DFT results

WMn2B4 [Immm, #71] was studied in GGA-PBEsol, where its volume equals 8 Å³/atom.